DFT results

Crystal & Symmetry & System & Functional & Remark & Result \\
\hline
dehydrated a-SiO2 surface carrying free OH groups (1.4 per nm²) alongside strained, exposed Si atoms & - & C atom (in C8H11O2Si; bonded to H and 2 C; one of 5 alike) of reacted SiPh(OMe)3 (split into C8H11O2Si (on O) and CH3O (on Si)), adsorbate coverage of 0.69 per nm² & r2SCAN+rVV10 & one small patch, and a learned potential made the glass; the surface is metastable, as it has a lower form; other products may be lower & interatomic distance between bonded C and H atoms 1.08 Å; length of the C–C bond 1.39 Å; perpendicular height above the outermost heavy atom of the adsorbate-free substrate 0.9 Å \\
monoclinic HfO2 & P21/c & Sn on Hf's site, net spin 1 μB at charge +1 and 0 μB at charge 0 & HISS & such values missed their lab check & energy of the effective phonon mode at charge +1, 1D configuration coordinate for the +1/0 transition 27 meV; structural relaxation energy of the q = 0 state from the atomic positions of the q = +1 state 1.43 eV; Huang–Rhys factor S for relaxation in charge state 0 from the geometry of charge state +1 43; energy of the effective phonon mode at charge 0, 1D configuration coordinate for the +1/0 transition 29 meV; emission bandwidth at 0 K for electron capture by a center of charge +1 0.56 eV \\
non-crystalline InGaZnO4 carrying 6.9 OH per nm² of surface & - & Sn atom (bonded to 4 N, and to O of the surface) of intact adsorbed Sn(NMe2)4, adsorbate coverage of 0.86 per nm² & PBEsol ΔSCF on r2SCAN+rVV10 geometries & its lab check passed, but had no case like this; one small patch, and a learned potential made the glass; the surface is metastable, as it has a lower form; its calibration, in a metal, may not carry over; at best metastable, as a reacted form is lower & binding energy Eb of the tin 3d5/2 level with respect to the vacuum level of the surface without adsorbates (calibrated to one measured line) 491.54 eV \\
RhH/RhAl(110) with mixed Al/Rh termination & - & - & RPBE//rev-vdW-DF2 & the same calculation in rev-vdW-DF2 missed its lab check & formation energy relative to Rh(s) and H2(g) 0.40 eV \\
amorphous In-Ga-Zn-O (In:Ga:Zn = 10:1:1) & - & O atom (neighbours In at 2.06 Å (which has 5 O), In at 2.08 Å (4 O), In at 2.11 Å (5 O); 2.64 Å from the defect) at interstitial H (charge -1; as H on metal; nearest metals In at 1.9 Å, In at 2.2 Å, In at 2.6 Å, In at 3.2 Å and In at 3.3 Å) & r2SCAN meta-GGA & not checked against measurements; a learned potential made the glass; usually not the lowest form at this charge; without the cell's charged background, about 0.2 eV higher per unit of positive charge; with the core hole its sign may differ & O 1s binding energy shift without final-state effects, relative to the O average in the defect-free film -0.32 eV; ΔEB(O 1s, initial state) with respect to the same site in the defect-free cell -0.33 eV \\
gas-phase reaction SiCl3(CH2CH2CH3) + Si(OH)2(OSiH3)2 → Si(OH)(OSiH3)2(OSiCl2(CH2CH2CH3)) + HCl & - & second reactant: a molecular model of a geminal silanol; surface modeled: silica & ωB97X-D3(BJ) & - & Si–Cl interatomic distance for the bond that reacts in the first reactant 2.04 Å; first-reactant Mayer bond order for the Si–Cl bond that undergoes reaction 1.20; net charge on the Si atom in reactant 1 by Hirshfeld partitioning 0.36 e; reacting H-O bond distance in reactant 2 0.96 Å; Mayer's bond order for the reacting hydrogen-oxygen bond in the second-listed reactant 0.93 \\
CCHCHCHCCHC* dissociation into CCHCHCHC* and CHC* on Ir(111) & - & - & optB88-vdW//rev-vdW-DF2 & not checked against measurements & reaction energy at infinite separation of the adsorbed species 0.27 eV \\
bare Mo(110) & - & N atom (in C4H12N2Sn; bonded to 2 C and Sn) of reacted Sn(NMe2)4 (split into C4H12N2Sn (on Mo) and 2 × C2H6N (on Mo)), coverage 0.89 per nm² & r2SCAN+rVV10 & other products may be lower & shortest N–C bond 1.44 Å; maximum N–C bond length 1.45 Å; interatomic distance between bonded N and Sn atoms 2.07 Å; perpendicular height above the outermost heavy atom of the adsorbate-free substrate 4.3 Å \\
elementary step CH2CO* + * → CH2C* + O* on Ru(10-11) & - & - & optB88-vdW//rev-vdW-DF2 & not checked against measurements & reaction energy at infinite separation of the adsorbed species -0.79 eV \\
Si & Fd-3m & interstitial Fe at the (111) extrinsic stacking fault, q = 0 & r2SCAN (VASP) & - & magnetic moment of Fe (on the lowest site in or beside the fault) 1.77 μB; magnetic moment of the iron atom at a site remote from the fault plane 2.02 μB \\
Pt5GaP & P4/mmm & relaxed using the r2SCAN functional & r2SCAN + SOC & the lattice has imaginary phonons at 295 K in one or more functionals & ballistic-limit conductance per cross-sectional area, current crossing the (001) plane 0.206 ×10¹⁵ S/m²; ballistic-limit conductance per cross-sectional area, current crossing the (100) plane 0.166 ×10¹⁵ S/m²; ballistic-limit conductance per cross-sectional area, current crossing the (110) plane 0.170 ×10¹⁵ S/m²; ballistic-limit conductance per cross-sectional area, current crossing the (101) plane 0.181 ×10¹⁵ S/m²; ballistic-limit conductance per cross-sectional area, current crossing the (111) plane 0.175 ×10¹⁵ S/m² \\
amorphous indium-zinc oxide (1:3 In:Zn) & - & 12 O atoms (those within 4 Å of the defect) at an O vacancy holding one H (charge +1; as H on metal; the missing O was bonded to 1 In and 3 Zn; nearest metals In at 1.9 Å, Zn at 2.0 Å, Zn at 2.0 Å, Zn at 2.3 Å and Zn at 3.4 Å) & r2SCAN meta-GGA & not checked against measurements; a learned potential made the glass; includes a lasting rearrangement of the glass; without the cell's charged background, about 0.2 eV higher per unit of positive charge & initial-state ⟨EB(defect) − EB(no defect)⟩ for the O 1s level of the same atoms 0.09 eV \\
α-Al2O3 & R-3c & interstitial Cu, charge 0, spin 1/2, about C1 symmetry & DD-PBE0 on HSE06 geometries & this charge is never the stable one & combined contribution of all aluminum atoms to the net spin magnetisation 0.30 electrons; combined contribution of all copper atoms to the net spin magnetisation 0.23 electrons; combined contribution of all oxygen atoms to the net spin magnetisation 0.47 electrons \\
Cl loss from AsCl2Br⁺ to give AsClBr⁺ in the gas phase & - & - & ωB97M-V//ωB97X-D3(BJ) & not checked against measurements & D(0 K) 1.49 eV \\
zinc-blende BP & F-43m & Sb on B's site, charge +2, no free-carrier scattering, 1e20 defects/cm³, 300 K, relaxation-time approximation & r2SCAN + T-matrix and Boltzmann transport & this method missed its lab check on dopants that give free carriers & frequency below which phonons contribute 50% of κL 6.1 THz; cutoff phonon mean free path for 50% accumulation of κ_lat 86 nm \\
gas-phase AlF2(NH2) fragmentation yielding AlF2 and NH2 & - & - & r2SCAN-D4//ωB97X-D3(BJ) & not checked against measurements & bond dissociation energy at 0 K 4.35 eV \\